Computed values

r2SCAN run on chalcopyrite ZnSnN2 in I-42d finished: zz component of the Zn electric-field-gradient tensor in its principal axis system = 0.163 ×10²¹ V/m², asymmetry parameter η of the Zn EFG tensor = 0.00, Zn NQCC (absolute value) = 0.480 MHz, maximum zinc nuclear quadrupole resonance (NQR) frequency = 0.144 MHz, zz component of the Sn electric-field-gradient tensor in its principal axis system = -1.87 ×10²¹ V/m², asymmetry parameter η of the Sn EFG tensor = 0.00
r2SCAN+rVV10 run on Ni₂BiTe₂ in No. 194 finished: wavelength of the reflectance dip = 520 nm, R at the reflectance dip = 53 %
r2SCAN run on Bi₂InPt₂ in No. 11 finished: K0 = 69 GPa
r2SCAN+rVV10 run on TiSe₂I₂ in No. 2 finished: formation energy relative to the convex hull = 22 meV per atom, cohesive energy Ec = 3.44 eV per atom, volumetric mass density = 5.09 g/cm^3, ΔHf (incl. SOC) = -0.789 eV per atom
r2SCAN run on Pt₆PdMo in No. 123 finished: imaginary dielectric function ε2 (interband only) at 3 eV = 17, imaginary dielectric function ε2 (interband only) at 5 eV = 5.5
r2SCAN run on Ni₇Ca₃B₂ in No. 166 finished: shear modulus μ = 59.4 GPa, Young's modulus = 152 GPa, Poisson's ratio = 0.28, volumetric mass density = 5.79 g/cm^3, bulk modulus of elasticity = 114 GPa, universal anisotropy = 0.21
r2SCAN run on Pt₂PaLaGe₂ in No. 164 finished: average partial charge on lanthanum by Bader partitioning = 1.61 e, average partial charge on protactinium by Bader partitioning = 1.94 e, average partial charge on platinum by Bader partitioning = -1.36 e, average partial charge on germanium by Bader partitioning = -0.42 e
r2SCAN+rVV10 run on C₁₀H₂F₄O₂S in No. 2 finished: E_form = -0.45 eV per atom
r2SCAN run on Sn₂Au₂Pd₃ in No. 12 finished: shortest Pd–Sn distance = 2.71 angstrom, first-neighbor distance r(Au–Au) = 2.87 angstrom
HSE06 run on CrCa₂F₈ in No. 2 finished: computed band-gap energy = 3.16 eV
r2SCAN+SOC run on LaBaON in No. 29 finished: magnitude of the valence-band spin splitting = 32 meV, valence-band spin-splitting constant = 0.31 eV Å, spin splitting of the conduction band = 0.00 meV
r2SCAN run on Ba3ZnSb2O9 in P63/mmc finished: conduction-band effective mass = 0.33 m₀